Simulation summary

crystal & symmetry & functional & conduction-band density-of-states effective mass [m₀] & NC (300 K) [cm^-3] & gap to the next-higher conduction band [eV] & effective mass (holes) [m₀] & hole DOS effective mass [m₀] & valence-band effective DOS at 300 K [cm^-3] \\
\hline
InLaTe₂ & Amm2 & r²SCAN+rVV10 & 0.68 & 1.4e+19 & 0.59 & 0.31 & 0.69 & 1.4e+19 \\